Simulation summary

Si (Fd-3m), N_Si at the ISF on the (111) plane, charge +1, relative to its site in the bulk by HSE06 on r²SCAN geometries (VASP) (remark: not checked against measurements) => E_site at d = 0.4 Å from the fault center (hexagonal layer) 0.018 eV, E_site at d = 2.8 Å from the fault center (hexagonal layer) 0.051 eV, site energy at 3.6 Å from the fault center (cubic stacking) 0.001 eV
polar orthorhombic (Pca21) Hf₀.₅Zr₀.₅O₂ with Sc on 6.25% of the cation sites and compensating vacancies on 1.56% of the O sites, clamped to the polar phase's (001) plane at +3% biaxial strain, in its own lowest orientation, one quasi-random Hf15Zr15Sc2O63 cell by HSE06 on r²SCAN+rVV10 geometries (remark: not checked against measurements) => computed band gap (counting any defect levels) 5.1 eV
dissociation step O₂(a) → 2 O(a) over Rh(111) with an acac surface density of 1.9 nm⁻², 1.57 nm² cell, acac: acetylacetonate by harmonic transition-state theory on optB88-vdW//rev-vdW-DF2 (remark: the same calculation in rev-vdW-DF2 missed its lab check on clean surfaces' barriers; any barrier to entering the layer is left out) => log10 of the reactive sticking coefficient at 300 °C, neglecting site blocking by the layer 0.0
the 180° domain wall on (010) in polar orthorhombic (Pca21) Hf0.5Zr0.5O2, with the tetragonal pattern reversed and the polar layers shifted by half a cell, cations ordered in planes that alternate along c, at -3% biaxial strain across the polar axis by r²SCAN+rVV10 => d_mean(Hf) inside a domain 2.118 Å, d_mean(Zr) inside a domain 2.134 Å, average bond length of Hf at the domain wall 2.118 Å, average bond length of Zr at the domain wall 2.134 Å, mean Hf bond length at the transition state for domain-wall motion 2.136 Å, mean Zr bond length at the transition state for domain-wall motion 2.156 Å
O dangling bond (backed by one Si) near the interface of SiO2 on Si(001), 3.8 Å into the amorphous SiO2 from interface 1, total charge 0, reaction: O-H + H′2 → O-H′ + HH′ by HSE (remark: one path at one site in one model; this method missed its lab check) => transition-state energy ETS referenced to the isolated neutral passivated dangling bond and H₂(g) 2.93 eV, relative energy of the final state (zero = neutral passivated site alone + H₂ gas) 0.04 eV
Si dangling bond (three Si back bonds) near the interface of HfO₂/SiO₂/Si(001), 0.6 Å into the Si from interface 4, the lower (001) face of Si against SiO2, total charge 0, reaction: Si• + NH3 → Si-NH2 + H by LC-ωPBE (remark: one path at one site in one model; the bonds that change differ from those named; the released atom ends up bonded, not free; not checked against measurements) => IS energy referenced to the separated reactants, neutral dangling bond and gas-phase NH₃ 0.34 eV, apparent reaction barrier measured from the isolated neutral dangling bond and gaseous NH₃ 1.76 eV
dissociation of adsorbed MoN into adsorbed Mo and N on Mo(111) by harmonic transition-state theory on RPBE//rev-vdW-DF2 => log10(kf/s⁻¹) at 200 °C 4.5, log10(kf/s⁻¹) at 300 °C 6.0, log10(kf/s⁻¹) at 400 °C 7.0, 300 °C reverse rate constant per site at unit coverages, log10(k/s⁻¹) 4.3
isolated neutral Sc–Y diatomic system, lowest electronic state found, relative to the separate atoms by scalar-relativistic CCSD(T) (remark: not checked against measurements; less sure, as one determinant describes the pair poorly) => interaction potential at an internuclear distance of 2.4 Å -0.022 eV
hydrogenated amorphous carbon (a-C:H) with 36% H (modelled as C96H54), one Ne atom, at one cell's lowest site, centred 2.61 Å from the nearest atom of the undisturbed glass, closest contact Ne to H 2.61 Å by rev-vdW-DF2 on r²SCAN+rVV10 geometries (remark: not checked against measurements; the glass is a bond-switching model) => incorporation energy relative to the isolated gas species (negative if bound) -0.12 eV
the gas-phase dissociative electron attachment e⁻ + Fe(O2CH) → Fe⁻ + O2CH by PBE0-D3(BJ)//ωB97X-D3(BJ) (remark: not checked against measurements; a ground state's spin is unsure) => reaction threshold energy from thermochemistry at 0 K 3.52 eV
one Cs atom on free-standing pristine monolayer 1H-WS2 by RPBE on r²SCAN+rVV10 geometries (remark: the same calculation in r2SCAN+rVV10 missed its lab check) => −ΔE_ads at the most stable site, relative to the free atom 0.91 eV, relative energy of the permeation transition state (reference: isolated atom) 14.64 eV
reaction CuClBr(g) + e⁻ → CuCl⁻(g) + Br(g) by ωB97M-V//ωB97X-D3(BJ) (remark: not checked against measurements; the double hybrid and the other functionals disagree) => reaction threshold energy from thermochemistry at 0 K 0.71 eV
amorphous InGaZnO₄ generated with a cooling rate of 270 K/ps, O atom (bonded to 2 Ga; 3.40 Å from the defect) at an O vacancy (charge +2; the missing O was bonded to 1 In and 2 Ga; nearest metals Ga at 1.6 Å, Ga at 2.1 Å, In at 2.3 Å, In at 3.3 Å and Zn at 3.6 Å) by HSE06 on r²SCAN geometries (remark: such values missed their lab check; a learned potential made the glass; includes a lasting rearrangement of the glass) => ¹⁷O quadrupolar coupling constant C_Q -5.04 MHz
the gas-phase dissociation ZnMe2(thf) → ZnMe2 + THF, thf: tetrahydrofuran by ωB97M-V//ωB97X-D3(BJ) (remark: not checked against measurements) => bond cleavage energy at 0 K 0.28 eV
amorphous In-Ga-Zn-O (In:Ga:Zn = 2:1:1), Ga atom (neighbours O at 1.83, 1.87 and 1.92 Å; H at 1.60 Å; nearest metal In at 2.97 Å; 1.6 Å from the defect) at an O vacancy holding one H (charge +1; as H on metal; the missing O was bonded to 1 In, 1 Ga and 1 Zn; nearest metals Ga at 1.8 Å, In at 2.3 Å, Zn at 2.6 Å, Ga at 3.3 Å and Zn at 3.5 Å) by HSE06 on r²SCAN geometries (remark: such values missed their lab check; a learned potential made the glass) => C_Q (e²qQ/h) of ⁷¹Ga 22.2 MHz, asymmetry parameter η of the electric field gradient tensor 0.49
reaction 3/4 WSi2(s) + WOCl4(g) → 1/2 SiO2(s) + 7/4 W(s) + SiCl4(g) by RPBE//rev-vdW-DF2 (remark: this method missed its lab check, putting depositions too far uphill) => ΔE_rxn (electronic) -2.39 eV, free energy of reaction, ΔGr, at 200 °C and a partial pressure of 1 bar for each gas -2.21 eV, free energy of reaction, ΔGr, at 300 °C and a partial pressure of 1 bar for each gas -2.18 eV, free energy of reaction, ΔGr, at 400 °C and a partial pressure of 1 bar for each gas -2.15 eV